Simulation summary

Task: estimate the harmonic transition-state theory on RPBE//rev-vdW-DF2 result for the surface reaction Al(CH3)3Cl* + TiCl3* → Al(CH3)2Cl* + Ti(CH3)Cl3* on the Al-terminated γ-TiAl(110) surface (remark: may include the slab's own magnetism; the saddle is only one stage's, and another may be higher; DFT didn't follow the whole path).
Answer: log10 k_fwd (s⁻¹ per site, unit coverages) at 200 °C 9.1, log10 k_fwd (s⁻¹ per site, unit coverages) at 300 °C 9.6 and log10 k_fwd (s⁻¹ per site, unit coverages) at 400 °C 10.0

Task: estimate the r2SCAN+rVV10 result for the reaction SiH3CH3(g) → SiH3* + CH3* (dissociative adsorption) at the two atoms of one dimer (bare Si and bare Si) on otherwise H-covered Si(001)-2×1 (2.36 nm² cell) (remark: this method missed its lab check on barriers).
Answer: energy barrier measured from the adsorbed state 1.27 eV, transition-state energy relative to the separated reactants 0.79 eV, activation energy of the reverse reaction 3.16 eV and effective energy barrier (largest climb from any state to any later state on the path) 1.27 eV

Task: estimate the ωB97M-V//PBE0-D3(BJ) result for the gas-phase reaction Si(CH3)3(OC(CH3)(CHC(CH3)(O))) → Hacac + Si(CH2)(CH3)2 (Hacac: acetylacetone (enol)) (remark: this method missed its lab check on main-group barriers).
Answer: ΔH‡_298 (single step) 296.9 kJ mol⁻¹

Q: What does harmonic transition-state theory on rev-vdW-DF2 give for splitting of RuH(PF2)2(PF3)2* into co-products RuH(PF2)(PF3)2* and PF2* on the (0001) face of ruthenium (remark: this method missed its lab check on barriers; a bond is so stretched that an adsorbate may be little more than its pieces; the saddle has no imaginary mode on a rigid slab; the path may not begin at the reactant's pose)?
A: The lg(k_fwd/s⁻¹) at 200 °C is 11.0, the lg(k_fwd/s⁻¹) at 300 °C is 11.2 and the lg(k_fwd/s⁻¹) at 400 °C is 11.4.

Q: What does r2SCAN ΔSCF on r2SCAN+rVV10 geometries give for a Cl atom (bonded to Zr; accepting an H bond from O; one of 4 alike) of intact adsorbed ZrCl4 on α-cristobalite SiO2(101) with 2.4 OSiMe3 and 2.4 OH per nm² (coverage 0.61 per nm²) (remark: its lab check passed, but had no case like this; one of several forms of this termination)?
A: The chlorine 2p3/2 ionisation energy referred to the adsorbate-free surface's vacuum level after calibration against a single measured line is 204.04 eV.

Task: estimate the HSE06 on r2SCAN geometries result for an O atom (bonded to 2 In and 2 Ga at 1.86 to 2.31 Å) in amorphous indium gallium zinc oxide with an atomic ratio of In:Ga:Zn = 3:1:1 (defect-free, quenched sample 4) (remark: such values missed their lab check; a learned potential made the glass).
Answer: ¹⁷O NMR quadrupolar coupling parameter C_Q -2.51 MHz

Task: estimate the DFT (r2SCAN) result for F at a vacancy trap on the Al sublattice of CoAl (Pm-3m, no. 221) (remark: not checked against measurements; run without spin, though r2SCAN would give the crystal moments; run without spin, though it lies lower with spin).
Answer: log₁₀(N_vac/N_host) for a trapped F fraction of 0.5 at T = 100 °C -36.5, log₁₀(N_vac/N_host) for a trapped F fraction of 0.5 at T = 400 °C -20.9 and log₁₀(N_vac/N_host) for a trapped F fraction of 0.5 at T = 800 °C -13.7

Task: estimate the rev-vdW-DF2 result for Zr4Al3 (P6/mmm) (remark: not checked against measurements).
Answer: Gibbs formation energy at 200 °C, harmonic phonons -0.440 eV per atom, Gibbs formation energy at 300 °C, harmonic phonons -0.434 eV per atom and Gibbs formation energy at 400 °C, harmonic phonons -0.428 eV per atom